| crystal | system | functional | remark | result |
|---|---|---|---|---|
| gaseous GeH2(OMe)2 | name: dimethoxygermane | CCSD(T)//ωB97X-D3(BJ) | not checked against measurements; the ion is at best metastable | EA_adiab -0.51 eV; VDE of the anion 1.65 eV |
| gaseous TeOCl2 | name: dichlorooxotellurium | PBE0-D3(BJ)//ωB97X-D3(BJ) | this method's mean absolute error is over its lab check's limit | EA_adiab 2.77 eV |
| gaseous SiHBr2I | name: dibromoiodosilane | PBE0-D3(BJ)//ωB97X-D3(BJ) | not checked against measurements | EA_adiab 1.28 eV; VDE of the anion 2.73 eV |
| gaseous Sc(NH2)3 | name: triamidoscandium | PBE0-D3(BJ)//ωB97X-D3(BJ) | not checked against measurements; the ion is at best metastable | EA_adiab 0.11 eV; VDE of the anion 0.42 eV |
| gaseous Ru(EtCp)Me | name: (ethylcyclopentadienyl)(methyl)ruthenium | PBE0-D3(BJ)//ωB97X-D3(BJ) | not checked against measurements; a ground state's spin is unsure | EA_adiab 0.35 eV; VDE of the anion 0.64 eV |
| gaseous OsH | name: osmium monohydride | PBE0-D3(BJ)//ωB97X-D3(BJ) | not checked against measurements; a ground state's spin is unsure | EA_adiab 0.92 eV; VDE of the anion 0.91 eV |
| gaseous SOBr | name: bromooxosulfur | PBE0-D3(BJ)//ωB97X-D3(BJ) | not checked against measurements; a ground state's spin is unsure | EA_adiab 1.93 eV; VDE of the anion 3.76 eV |
| gaseous Fe(CO)4(SMe2) | name: tetracarbonyl(dimethyl sulfide)iron | B2GP-PLYP-D3(BJ)//ωB97X-D3(BJ) | not checked against measurements; the double hybrid and the other functionals disagree; spin-contaminated | electron affinity (adiabatic, anion in loosely held pieces) -0.53 eV |
| gaseous GaCl(StBu) | name: (tert-butanethiolato)chlorogallium | ωB97M-V//ωB97X-D3(BJ) | not checked against measurements | EA_adiab 2.62 eV |
| gaseous Ti(SH)4 | name: tetrakis(sulfanyl)titanium | CCSD(T)//ωB97X-D3(BJ) | not checked against measurements; a large triples correction | EA_adiab 2.32 eV; VDE of the anion 2.70 eV |
| gaseous AlHMe2 | name: hydridodimethylaluminium (DMAH) | CCSD(T)//ωB97X-D3(BJ) | not checked against measurements; the ion is at best metastable | EA_adiab 0.04 eV; VDE of the anion 0.70 eV |
| gaseous Si(tBu)F3 | name: (tert-butyl)trifluorosilane | ωB97M-V//ωB97X-D3(BJ) | the ion is at best metastable; a dipole-bound anion wouldn't show in this basis | EA_adiab -0.87 eV |